Simulation summary

r2SCAN+rVV10 predicts that BaRbBr3 (R3c) has an enthalpy of formation of -2.25 eV per atom.
DFT (r2SCAN) gives PdMgTe (F-43m) a B_0 of 83 GPa.
r2SCAN+rVV10, for the best-conducting or the mean polarisation predicts that Ni8Mo (I4/mmm) (remark: above a zero of ε1 at 11.00 eV that is too damped to count) has a lowest plasmon energy (best-conducting or mean polarization) of 12.69 eV.
derived from AMSET without the carriers' screening of phonons (r2SCAN's bands fitted to HSE06's, with spin-orbit coupling), and from the phonons' Boltzmann equation (r2SCAN+rVV10) predicts that InBa2O3I (P4/nmm) has a figure of merit zT at 600 K and optimal hole doping, with κ_l scaled from its 300 K value of 0.041.
DFT (r2SCAN) gives Al5P3Se3 (Pmm2) a maximum directional lattice thermal conductivity at room temperature from the Boltzmann transport equation with r2SCAN of 24.61 W/mK.
HSEsol predicts that Nb4AgRbP2S20 (P1) has a computed minimum direct band gap of 2.45 eV, a computed energy gap including spin-orbit interaction of 2.33 eV, a volumetric mass density of 3.18 g/cc and an energy relative to the most stable decomposition products of -4 meV atom⁻¹.
AMSET without the carriers' screening of phonons (r2SCAN's bands fitted to HSE06's, with spin-orbit coupling) predicts that Sc2SeS2 (Immm) has a POP share of the total electron scattering rate at 600 K (pure crystal) of 98 %, an AMSET n-type PF_best/PF_worst at 600 K and the optimal doping for the best axis of 1.7, an AMSET-calculated best-axis power factor (PF) at 600 K, maximized over electron concentration of 19.8 μW/(cm K²), an electron conductivity σ_n at 600 K (10¹⁹ electrons/cm³, AMSET) of 26 S/cm and an electron drift mobility μ computed using AMSET at a carrier density of 10¹⁹ cm⁻³ and 600 K of 16 cm² V⁻¹ s⁻¹.
DFT (r2SCAN) predicts that BiGaTeO6 (P312) has a volumetric mass density of 7.21 g/cc, an energy relative to the most stable decomposition products of -19 meV atom⁻¹ and an energy of cohesion of 4.20 eV per atom.
hybrid DFT (HSE06) gives In2Ag5Cl12 (P-1) a computed VBM–CBM gap of 0.57 eV.
r2SCAN, of the electrons alone, at long wavelengths gives Al3Sr3N5 (P-1) a birefringence Δn of 0.063 and an optical refractive index of 2.211.
r2SCAN, from the optical spectrum gives Sc3ZrO (Cm) a ħω_p (Drude) of 0.98 eV.
hybrid DFT (HSE06) predicts that Pa3LiO8 (Pm-3m) has a volume per atom of 12.4 A^3/atom.
r2SCAN+rVV10 gives the (112) CuAu-ordered In0.5Ga0.5P surface (P-4m2) a γ_surf of 0.91 J/m².
DFT (r2SCAN) predicts that CsCl-type rhodium aluminide has a volumetric mass density of 8.17 g/cc, an energy relative to the most stable decomposition products of -177 meV atom⁻¹, an energy of cohesion of 5.68 eV per atom and a density of states at the Fermi level of 0.22 per eV per atom. In experiments on it, the density is 8.1 g/cm³ (X-ray).
r2SCAN+rVV10 predicts that Ba4SI3 (P2/c) has a computed VBM–CBM gap of 0.00 eV.
r2SCAN+rVV10 predicts that the (001) ordered ReSe1.5S0.5 surface (P-1) has an ionization potential of 5.54 eV.